First-principles data

cubic Sr$_{3}$GeO$_{5}$ (space group P$\bar{4}$3m, #215), at 20 GPa by M11-L → theoretical direct gap E$_{g}$,dir 3.165 eV
trigonal MgZn$_{2}$Se$_{2}$Te (space group P3m1, #156) by BEEF-vdW → theoretical E$_{g}$ 0.49 eV
Ag10PtAu (space group Fmmm), +3% biaxial strain in the (100) plane, other dimensions held by DFT (r2SCAN) → minimum optical phonon frequency ω$_{min}$ at the Γ point (imaginary modes negative) 36.30 cm-1
Sr2AuCuAs2 (space group P-6m2) by DFT (PBEsol) → V/N 23.0 A^3/atom
rhombohedral Ti$_{2}$Pt$_{2}$GeSi (space group R3m, #160) by DFT (PBEsol) → average electron effective mass 0.54 m_e
monoclinic ZrNbSi$_{2}$O$_{7}$ (space group C2, #5) by DFT (r2SCAN) (remark: doubtful: the cells may be in different spin or electronic states, so their differences needn't come from the stated change) → V/N 11.9 A^3/atom
DyPtSb (space group F-43m) by DFT (r2SCAN) → theoretical E$_{g}$ 0.00 eV
orthorhombic TlCuHfSe$_{3}$ (space group Cmcm, #63) by PET-OMat-S (machine-learned potential) → ΔH$_{f}$ -0.86 eV atom⁻¹
rhombohedral LaPdNiZn (space group R3m, #160) by DFT (r2SCAN) (remark: without LO-TO splitting) → top zone-centre optical mode 220 cm-1
SrCaSc2Sb2O2 (space group Pmm2) by N12 → ΔH$_{f}$ -1.90 eV atom⁻¹
orthorhombic BaAgZnAl$_{2}$ (space group Imm2, #44) by BEEF-vdW → N(E) within ~0.2 eV of E$_{F}$ 0.620 states/eV per atom
rhombohedral ordered AlAs$_{0.2}$Sb$_{0.8}$ (space group R3m, #160), at 0.5 GPa by DFT (r2SCAN) (remark: without LO-TO splitting) → top zone-centre optical mode 364 cm-1
orthorhombic TaSbV$_{2}$O$_{10}$ (space group Amm2, #38) by PBEsol+U (remark: without LO-TO splitting) → top zone-centre optical mode 983 cm-1
cubic BaCaNb$_{2}$O$_{6}$ (space group Fm$\bar{3}$m, #225), at 7.5 GPa by SOGGA (remark: without LO-TO splitting) → top zone-centre optical mode 819 cm-1
orthorhombic Mg$_{3}$MoAs$_{4}$ (space group Pmn2$_{1}$, #31) by DFT (PBEsol) → elastic Debye temperature θ$_{D}$ 167.9 K
orthorhombic Ba$_{2}$Sr$_{3}$Pd (space group Immm, #71), -2.4% biaxial strain in the (001) plane by r²SCAN+SOC → V/N 49.5 A^3/atom
orthorhombic ZrTi$_{3}$N$_{4}$O$_{2}$ (space group Amm2, #38) by DFT (PBEsol) (remark: doubtful: it relaxed to a cell whose proportions differ from the given one's by over 8%) → V/N 14.8 A^3/atom
rhombohedral ordered Mg$_{0.2}$Hg$_{0.8}$Te (space group R3m, #160) by DFT (PBEsol) (remark: without LO-TO splitting) → top zone-centre optical mode 251 cm-1
LiBaOH (space group P4/nmm) by DFT (r2SCAN) → ΔH$_{f}$ -1.66 eV atom⁻¹
tetragonal HfTi$_{2}$InC (space group P4/mmm, #123) by hybrid DFT (HSE06) (remark: without LO-TO splitting) → top zone-centre optical mode 644 cm-1
cubic BaLaPt$_{4}$ (space group F$\bar{4}$3m, #216) by DFT (PBEsol) → ΔH$_{f}$ -0.90 eV atom⁻¹
hexagonal ordered MoAs$_{0.4}$P$_{0.6}$ (space group P$\bar{6}$m2, #187) by r²SCAN+SOC → N(E) within ~0.2 eV of E$_{F}$ 0.431 states/eV per atom
cubic Ba$_{2}$ZrPtO$_{6}$ (space group Fm$\bar{3}$m, #225) by DFT (r2SCAN) → ΔH$_{f}$ -2.69 eV atom⁻¹
monoclinic ordered Ba$_{0.375}$Sr$_{0.625}$Ge$_{2}$ (space group Pm, #6) by DFT (PBEsol) → hole effective mass m$_{h}$* harmonically averaged over directions 0.319 m_e